1. rhombohedral Sb1 Sc1 Se3 (R3m, no. 160), F on the Se site, 3a site at x = 0, y = 0, z = 0.38, growth conditions giving the lowest defect formation energy: r2SCAN+rVV10 with HSE06 band edges formation energy ΔEf with the Fermi level at the center of the bandgap 1.28 eV